PBEsol+DMFT gives Pd3Cd [P63/mmc] a computed band gap of 0.00 eV. r²SCAN gives ScMoFe [Imma] a density of electronic states g(E) within roughly 0.2 eV on either side of the Fermi level of 0.705 states/eV per atom, a spin polarisation in the vicinity of the Fermi level of 8.73 % and a largest on-site spin moment of 1.796 Bohr magnetons. BLYP gives Cs3MoO8 [I-42m] a largest on-site spin moment of 0.566 Bohr magnetons. r²SCAN predicts that La2Mo2C3 [C2/m] has an avg. NN distance at the Mo site (4 neighbors) of 2.073 Å. DFT-LDA predicts that Hf3WCo2Ge3 [Amm2] has a density of electronic states g(E) within roughly 0.2 eV on either side of the Fermi level of 0.550 states/eV per atom. HSE predicts that Au4Hg3 [Immm] (remark: doubtful: it relaxed to a cell whose proportions differ from the given one's by over 8%) has a density of electronic states g(E) within roughly 0.2 eV on either side of the Fermi level of 0.249 states/eV per atom. r²SCAN gives TiIr [P4/mmm] (+5.4% shear strain between [001] and [100]) an average distance from each atom to its closest neighbor of 2.652 Å, a distance from iridium to the closest atom in its first coordination shell of 2.652 Å and a maximum first-shell Ir–neighbour separation r_max of 2.921 Å. HSE predicts that Fe4N3 [I4/mmm] (spin-polarized, FM) has a net spin moment of 1.89 μ_B/atom. PET-MAD-S 1.6 (machine-learned potential) predicts that Ag2ZnF4 [Aem2] has a mean atomic volume of 15.7 Å3/atom. GAM predicts that In2B2PAs3 [Cm] (under biaxial strain of +0.75% in the (010) plane) has a strain energy of 1.091 meV per atom and an average in-plane normal stress (+ tensile, − compressive) of 1.228 GPa. PET-OMAD-S (machine-learned potential) gives ordered Sn1.5Si1.5P4 [Pm] a formation enthalpy of 0.12 eV/atom. HSE gives Co4Ga [I4/m] (AFM, alternating (001) planes) a density of electronic states g(E) within roughly 0.4 eV on either side of the Fermi level of 0.298 states/eV per atom and a largest on-site spin moment of 1.736 Bohr magnetons. GGA-PBEsol gives La3Cr2N6 [I4/mmm] (AFM, alternating (110) planes) a net spin moment of 0.00 μ_B/atom. optB88-vdW gives C18H16S2 [P21/c] (1.5 GPa) (remark: doubtful) a hole conductivity effective mass (directional harmonic mean) of 3.088 m0. r²SCAN gives Ti4N3SO [Cm] an a-axis length of 10.07 Å, a unit-cell edge length b of 3.000 Å, a c-axis length of 7.911 Å, a ρ_calc of 4.387 g/cm³, an average distance from each atom to its closest neighbor of 2.060 Å and a ∠(a, c) of the conventional cell of 116.9 °. Measurements on unstrained CoPd (Fm-3m) find a saturation moment per atom of 1.16 μB (extrapolated to 0 K and infinite field, magnetic induction). rMS-RPBEl predicts that CoPd [Pmma] (under biaxial strain of +3% in the (001) plane) has a net spin moment of 1.16 μ_B/atom. When Sb2Te3 (phase not stated) is measured, the band gap is 0.3 eV (approximate value, p-type). HSE06+D3 gives Sb2Te3 [P-3m1] a computed band gap of 0.60 eV. GGA-PBEsol gives LaPtPb2Si [I4mm] (-1.2% uniaxial deformation along [110]) a mean atomic volume of 24.0 Å3/atom. MACE-MPA-0 (machine-learned potential) predicts that β-Al2TiO5 [Cmcm] (+2% uniaxial strain along [001]) has a strain energy of 2.128 meV per atom and a longitudinal stress in uniaxial tension (+) or compression (−) of 3.137 GPa. GGA-PBEsol predicts that Ru2Si [P63/mmc] has a formation enthalpy of -0.19 eV/atom. WC predicts that ZrAu5Ag2 [I4/mmm] (in the unit cell of ZrPd5Ag2) has a density of electronic states g(E) within roughly 0.2 eV on either side of the Fermi level of 0.351 states/eV per atom. r²SCAN predicts that RbLiGeF6 [P312] has a mean atomic volume of 15.3 Å3/atom. PBEsol+DMFT gives BeTiIrAl [F-43m] a computed band gap of 0.79 eV. PET-OMat-S (machine-learned potential) predicts that Cu3Sn [P63/mmc] (shear strain of +1.5% between the [0001] and [11-20] directions) has a strain energy of 0.496 meV per atom and a τ_shear of 0.761 GPa. DFT-LDA gives Cs3NaO8 [C2/m] a computed band gap of 0.00 eV. r²SCAN gives Cu6AlGaPtO8 [F-43m] a mean atomic volume of 12.3 Å3/atom. GGA-PBEsol gives Ti2Rh2Co2ZnAl [Fmm2] a computed band gap of 0.00 eV. r2SCAN+rVV10 predicts that W2Sn3SSe9 [P3m1] has a ρ_calc of 6.832 g/cm³, an average distance from each atom to its closest neighbor of 2.625 Å, an a-axis length of 3.651 Å, a c-axis length of 30.88 Å and an avg. NN distance at the W site (6 neighbors) of 2.591 Å. rSCAN gives TaNiGa [P-62m] (remark: doubtful: it includes the strain energy of another functional's geometry) an energy per atom referenced to the F-43m structure of 28.46 meV per atom. PET-OMat-S (machine-learned potential) predicts that CrHg3 [I4/mmm] (remark: not the ground state) has a frequency of the highest optical mode at Γ in the computed cell of 106.9 cm^-1. HSE gives MgCeRu2P2 [P-3m1] a density of electronic states g(E) within roughly 0.2 eV on either side of the Fermi level of 0.549 states/eV per atom. MACE-MPA-0 (machine-learned potential) gives Co2Pt2Cu3 [C2/m] a B_0 of 175 GPa.